Formula & Case & Functional & Remark & Segregation energy at the preferred site with respect to the substitutional position in bulk Ir (negative = exothermic) [eV] \\
\hline
S at the Σ7 (321)[-111] symmetric tilt grain boundary in fcc Ir & one solute atom per 0.83 nm² & RPBE & the same calculation in r2SCAN missed its lab check & -1.82 \\